We ran PBEsol on a neutral P vacancy in CuAu-ordered In0.5Ga0.5P [P-4m2, tetragonal] (simulation box of 32 atoms) (remark: doubtful: the moment doesn't fit the electron count, so bands are partly filled on this k-mesh) and found that its net μ_spin per cell is 0.565 μB and its maximum site-projected spin moment is 0.141 μB.
We ran TPSS on Ta substituting for Sn in ordered Sn0.25Ge0.25Si0.5O2 [Immm, orthorhombic] (sublattice concentration 1/4) and found that its net μ_spin per cell is 0.926 μB and its maximum site-projected spin moment is 0.585 μB.
When neutral F in an interstitial position in ordered Hf0.5Ti0.5O2 [P-421m, tetragonal] (simulation box of 24 atoms) is calculated with r²SCANh (remark: doubtful), the net μ_spin per cell is 0.000 μB and the maximum site-projected spin moment is 0.000 μB.
When Ge substituting for N in sinoite (disilicon dinitride oxide) (sublattice concentration 1/16) is calculated with PBEsol, the net μ_spin per cell is 1 μB and the maximum site-projected spin moment is 0.347 μB.